Computed values

## the reaction CH3CH2OH* → CH2CH2OH* + H* on Rh(111) precovered with 9.9 CO per nm², 1.01 nm² cell
RPBE//rev-vdW-DF2 results
remark: any barrier to entering the layer is left out
energy of the transition state relative to the gas-phase reactant: 2.23 eV

## amorphous Al<sub>2</sub>O<sub>3</sub> with 7.2×10¹⁴ OH/cm², bis(tert-butylimido)bis(dimethylamido)molybdenum adsorbed on a full inhibitor layer of (dimethylamino)trimethylsilane (bound by SiMe3(NMe2) + H* → SiC3H9* + C2H7N; 2.7 per nm²), less one molecule per cell,, supercell area 1.11 nm², p<sub>gas</sub> = 10 Pa
transition-state theory on optB88-vdW//r2SCAN+rVV10 results
remark: not checked against measurements; crowded by its periodic images; one patch of a glass that a learned potential made; the slab has a lower form; with estimated vibrations
log10 of the equilibrium fractional coverage by the intact molecule, ignoring reactions (250 °C): -2.2

## amorphous In-Zn-O with In:Zn = 2:1, O atom (neighbours In at 2.13 Å (which has 5 O), In at 2.22 Å (5 O), In at 2.25 Å (5 O), In at 2.31 Å (6 O); 2.76 Å from the defect) at an O vacancy (charge +2; the missing O was bonded to 3 In; nearest metals In at 2.2 Å, In at 2.2 Å, In at 2.8 Å, In at 3.3 Å and In at 3.6 Å)
LAK ΔSCF on r2SCAN geometries results
remark: not checked against measurements; a learned potential made the glass; includes a lasting rearrangement of the glass; without the cell's charged background, about 0.2 eV higher per unit of positive charge
core-level O 1s binding-energy shift (relative to its element's mean in the defect-free film): 1.08 eV

## pair of neutral Mo and In atoms in vacuum, lowest-energy state found, with respect to the isolated atoms
scalar-relativistic LDA results
remark: not checked against measurements
interaction energy (0.35 Å apart): 8177.8 eV
interaction energy (0.4 Å apart): 5604.2 eV
interaction energy (0.45 Å apart): 3994.2 eV
interaction energy (0.5 Å apart): 2952.4 eV
interaction energy (0.6 Å apart): 1695.2 eV
interaction energy (0.7 Å apart): 989.7 eV

## amorphous Si<sub>3</sub>N<sub>4</sub> at coverages of 4.3 NH<sub>2</sub>/nm² and 4.3 NH/nm² after conversion of one N-H* site to N-WF<sub>5</sub>* by WF<sub>6</sub> with release of HF, H2 adsorbed, supercell area 1.16 nm², p<sub>gas</sub> = 10 Pa
transition-state theory on rev-vdW-DF2//r2SCAN+rVV10 results
remark: not checked against measurements; one patch of a glass that a learned potential made; the precursor's own reaction is doubtful; the slab has a lower form
log10 of the equilibrium fractional coverage by the intact molecule, ignoring reactions (250 °C): -7.8

## layered hexagonal phase of GaN with a scandium cation fraction of 25%, constrained to stay flat, epitaxial constraint: wurtzite-phase (0001), biaxial strain +2%, single quasirandom configuration, Ga<sub>36</sub>Sc<sub>12</sub>N<sub>48</sub>
HSE06 on r2SCAN+rVV10 geometries results
remark: not checked against measurements
highest filled level relative to the wurtzite film's (aligned at the anions): 0.64 eV
lowest empty level relative to the wurtzite film's (aligned at the anions): 0.30 eV

## ZnInGaO4 in R3m, W on In's site
r²SCAN results
remark: the spin is unsure
unpaired electrons (charge +3): 0.0
unpaired electrons (charge +2): 1
unpaired electrons (charge +1): 2
local moment on the W atom (charge +2, in its PAW sphere): 0.84 μB
local moment on the W atom (charge +1, in its PAW sphere): 1.70 μB

## rutile-type TiO<sub>2</sub> with 2 Y and 1 Mo substituted on the Ti sublattice per 8-formula-unit cell, lowest-energy configuration found, relaxed at zero stress, space group Imm2, ideal rutile axes a ≤ b, single domain, clamped, 0 K
GGA-PBEsol results
remark: the same calculation in r2SCAN+rVV10 missed its lab check; the cell is polar, so this may be a frozen ferroelectric's response; undoped rutile TiO2 comes out much too soft
permittivity between fields of ±1 MV/cm (along b): 45.3
polarization induced by 1 MV/cm (along b, in the stiffer sense): 3.88 μC/cm²
energy density stored at 1 MV/cm (along b, in the stiffer sense): 1.91 J/cm³
polarization induced by 1 MV/cm (along b, in the softer sense): 3.96 μC/cm²
energy density stored at 1 MV/cm (along b, in the softer sense): 1.96 J/cm³

## SiOCH model surface of methylated a-SiO<sub>2</sub> (2.8 Si-CH<sub>3</sub>/nm², 1.4 OH/nm²), triethylaluminium adsorbed on a full inhibitor layer of (dimethylamino)trimethylsilane (bound by SiMe3(NMe2) + H* → SiC3H9* + C2H7N; 0.7 per nm²), simulation cell cross-section 1.45 nm²
rev-vdW-DF2//r2SCAN+rVV10 results
remark: not checked against measurements; one patch of a glass that a learned potential made; the slab may have a lower form
molecular adsorption energy (negative if bound): -0.66 eV

## free-standing (110) film of 5 cation layers cut from zinc blende (F-43m) ZnO, indexing cell: 4.5 × 4.5 × 4.5 Å, adsorbates: none
one-shot HSE06 on r2SCAN+rVV10 orbitals and geometries results
remark: not checked against measurements; the k-mesh can miss a band edge
ionisation energy (mean of both faces): 7.15 eV
electron affinity (mean of both faces): 4.25 eV
computed band gap (counting any surface states): 2.89 eV

## polar orthorhombic (Pca21) HfO2 with Si on 6.25% of the cation sites, (001) film at -2% biaxial strain, one quasi-random Hf30Si2O64 cell, single domain, axis 1 the long one and 3 along the polarization as counted from fluorite
r²SCAN results
remark: not checked against measurements
elastic constant C11: 386 GPa
elastic constant C22: 385 GPa
elastic constant C33: 412 GPa
elastic constant C23: 145 GPa
elastic constant C13: 113 GPa
elastic constant C12: 162 GPa

## pristine m-HfO<sub>2</sub>(-111), ordered monolayer of the thiol C6H5F9S (R-SH → RS* + H*, R = 1H,1H,2H,2H-perfluorohexyl, H* on a surface anion)
rev-vdW-DF2 results
remark: not checked against measurements; a small difference, which magnifies errors; at one density or more, protons moved, so the layer isn't quite the equation's product
reaction energy per added molecule (on going from 2.29 to 3.44 per nm², negative if favourable): -1.2 eV

## formation of the SF⁺/O⁻ ion pair in electron collisions with free SOF molecules
ωB97M-V//ωB97X-D3(BJ) results
remark: not checked against measurements
thermochemical threshold energy at 0 K: 14.05 eV

## rhombohedral Sb<sub>2</sub>Te<sub>3</sub>, ruthenium in an interstitial position
r2SCAN+rVV10 with HSE06 band edges results
remark: an unsure finite-size correction; a lower state may be missing; this method missed its lab check on levels
zero phonon line (electron capture at charge +1): 0.22 eV
relaxation energy (electron capture at charge +1): 0.03 eV
emission width at 300 K (electron capture at charge +1): 0.09 eV

## pair of neutral Ne and Pd atoms in vacuum, for the lowest-energy unrestricted determinant found
scalar-relativistic r2SCAN results
expectation value of S² (1.1 Å apart): 0.00
expectation value of S² (1.2 Å apart): 0.00
expectation value of S² (1.3 Å apart): 0.00
expectation value of S² (1.4 Å apart): 0.00
expectation value of S² (1.5 Å apart): 0.00
expectation value of S² (1.6 Å apart): 0.00

## BN in F-43m, No. 216, complex formed by hydrogen in an interstitial position and a boron-site vacancy, charge 0, C3v symmetry, local vibrational mode: the only one, mainly a stretch of N-H
r²SCAN results
share of the mode's kinetic energy (on the defect's H): 0.94
share of the mode's kinetic energy (on an N 1.02 Å from the defect's H): 0.06
angle of the motion from a ⟨111⟩ direction (for the defect's H): 0 degrees

## amorphous phase of In-Ga-Zn-O with 2:1:1 cation stoichiometry, O atom (bonded to 1 In, 1 Ga and 1 Zn at 1.83 to 2.11 Å), quenched, defect-free, sample ID 7
HSE06 on r2SCAN geometries results
remark: such values missed their lab check; a learned potential made the glass
quadrupole coupling C_Q of ¹⁷O: 3.05 MHz

## amorphous In-Ga-Zn oxide (In:Ga:Zn = 1:3:2), Zn atom (with a share of the trapped electrons; neighbours O at 1.92, 1.92 and 1.98 Å; nearest metal Ga at 2.51 Å; 4.36 Å from the defect) at an O vacancy holding one H (charge -1; as H on metal; the missing O was bonded to 2 In, 1 Ga and 1 Zn; nearest metals In at 2.0 Å, In at 2.2 Å, Ga at 2.2 Å, Zn at 2.3 Å and Ga at 3.5 Å)
r2SCAN ΔSCF results
remark: not checked against measurements; a learned potential made the glass; metals trap two of the electrons, and in HSE06 such forms are almost never as stable as charge +1; without the cell's charged background, about 0.2 eV higher per unit of positive charge
core-level Zn 2p binding-energy shift (relative to its element's mean in the defect-free film): 0.25 eV

## the aqueous cleavage of the W-O bond of WO2(OH)-OWO2OH (a cluster model of WO3) by H2SO4, 3 further explicit waters, etchant at 1 mol/L, its parts already together, a path on which the metal first binds the new group
r2SCAN-D4/SMD//B3LYP-D4 results
remark: this method missed its lab check; includes the metal's uptake of water; the metal may hold too few waters; forms with a further bridge, which can be much lower, were left out
Gibbs energy of the product complex relative to the separated reactants (25 °C): -0.7 kJ/mol

## gaseous SnH2Ph, name: dihydrido(phenyl)tin
binary-encounter-Bethe (BEB) theory on Hartree-Fock orbitals with an ωB97M-V threshold results
remark: not checked against measurements
total electron-impact ionization cross section at 8 eV: 0.0954 Å²
total electron-impact ionization cross section at 10 eV: 0.568 Å²
total electron-impact ionization cross section at 12 eV: 1.61 Å²
total electron-impact ionization cross section at 15 eV: 3.71 Å²
total electron-impact ionization cross section at 20 eV: 7.44 Å²
total electron-impact ionization cross section at 30 eV: 12.7 Å²

## B-doped Si (Fd-3m, 2.3×10²⁰ cm⁻³, 0.463 at.% substitutional B), without spin-orbit coupling, periodic arrangement of neutral dopant atoms, undoped bulk r2SCAN cell dimensions
r²SCAN results
remark: not checked against measurements
Fermi level below the valence band edge (undoped host with as many holes in jellium): 0.118 eV

## SiCl2 adsorbed on Si-terminated C49-TiSi2(021) (axes a < c < b)
detailed balance with unit sticking on rev-vdW-DF2 results
remark: this method missed its lab check on binding energies
log10 of the desorption rate constant in s⁻¹ (200 °C): -4.8
log10 of the desorption rate constant in s⁻¹ (300 °C): -1.1
log10 of the desorption rate constant in s⁻¹ (400 °C): 1.5

## pair of neutral H and Li atoms in vacuum, collision: head-on, energy: CM frame, electronic state: lowest found
scalar-relativistic MP2 results
remark: not checked against measurements; less sure, as one determinant describes the pair poorly
distance of closest approach (at 30 eV): 0.3947 Å

## Sn on Ga's site with added H near the interface of amorphous Al2O3 on amorphous InGaZnO4, 2.5 Å into the amorphous InGaZnO4 from interface 1
HISS results
remark: one site in one model; one charge is only metastable; the glass itself may hold the carrier; includes a wider rearrangement of the stack; the same calculation in HSE06 missed its lab check
transition level above valence band of amorphous InGaZnO4 (+2/0): 4.04 eV